First-principles data

Formula; System; Theory; Nearest-neighbor F-Ru distance (shortest) [Å]; Fluorine solute charge by Bader partitioning [e]; Voronoi volume of the F solute [Å^3]
interstitial F at the (10 -6 -4 1)/(8 -6 -2 -9) asymmetric grain boundary (70°) of hcp Ru; 79 sites prescreened with a machine-learned potential, this one at rank 11 from the most stable, 0.99 solute atoms per square nanometre; r²SCAN; 2.11; -0.73; 12.9